Simulation summary

formula, space group, system, method, remark, isotope shift of the harmonic wavenumber (¹³C in place of ¹²C at a C 1.60 Å from the defect's C) [cm-1]
4H-SiC, P63mc, "C on Si's site next to Sc on Si's site, 4H polytype, charge -1, C1 symmetry, local vibrational mode: the 4th highest of 5, mostly of atoms other than the defect's C, in a phonon gap", DFT-r2SCAN, "its lab check passed, but had no case like this", -12.1